DFT results

Within PW91, zinc zirconate (ZnZrO3) [C2/m, no. 12] is found to have a mean electron mass of 0.45 electron masses.
Within DFT (PBE), SnZnSe2 [R3m, no. 160] (remark: doubtful) is found to have a mean electron mass of 0.16 electron masses.